Task: estimate the PET-OMat-S (machine-learned potential) result for ordered FeAl$_{1.5}$Ga$_{0.5}$ [C2, monoclinic].
Answer: bulk modulus B 119 GPa

Q: What does MACE-MPA-0 (machine-learned potential) give for Ca$_2$LiGe$_3$Al$_4$ [P$\bar{4}$m2, tetragonal]?
A: The bulk modulus B is 48 GPa.

Q: What does PBEsol give for Ca$_2$TaCo$_4$Si$_3$ [P$\bar{4}$m2, tetragonal] (same cell size and shape as Ca$_2$TaIr$_4$Si$_3$)?
A: The bulk modulus B is 57 GPa.

Task: estimate the r2SCAN result for MgZrBi [P4/nmm, tetragonal].
Answer: bulk modulus B 67 GPa

Q: What does PBEsol give for Ga$_2$TaPO$_8$ [Cmmm, orthorhombic] (6 GPa)?
A: The bulk modulus B is 254 GPa.

Task: estimate the PET-OMAD-S (machine-learned potential) result for InGa3Sb2As2 [P3m1].
Answer: bulk modulus B 50 GPa

Task: estimate the PBEsol result for RhCo$_2$Ir$_2$Al$_5$ [P4/mmm, tetragonal] (same cell size and shape as RhCo$_2$Ni$_2$Al$_5$).
Answer: bulk modulus B 275 GPa

Q: What does r2SCAN give for ScMnGe [P$\bar{6}$2m, hexagonal]?
A: The bulk modulus B is 88 GPa.

Q: What does PBEsol give for Mo$_4$Co$_2$NiPt [Pmm2, orthorhombic]?
A: The bulk modulus B is 284 GPa.

Q: What does MACE-MPA-0 (machine-learned potential) give for MgCdZn$_4$O$_6$ [Cm, monoclinic]?
A: The bulk modulus B is 116 GPa.

Q: What does MACE-MPA-0 (machine-learned potential) give for TaCu$_2$ [Fmmm, orthorhombic]?
A: The bulk modulus B is 151 GPa.

Q: What does PBEsol give for Sc$_2$Mn$_3$Fe [P6$_3$/mmc, hexagonal]?
A: The bulk modulus B is 179 GPa.

Task: estimate the EAM (force field) result for Fe$_3$Co$_2$Pt$_4$Ni$_3$ [P2/m, monoclinic].
Answer: bulk modulus B 192 GPa

Q: What does SevenNet-l3i5 (machine-learned potential) give for L12 zirconium trialuminide?
A: The bulk modulus B is 102 GPa.

Task: estimate the PET-OMat-S (machine-learned potential) result for SrPd$_2$GaAl [I$\bar{4}$m2, tetragonal].
Answer: bulk modulus B 70 GPa

Task: estimate the SevenNet-0 (machine-learned potential) result for TaMoRuNi5 [Pmm2].
Answer: bulk modulus B 229 GPa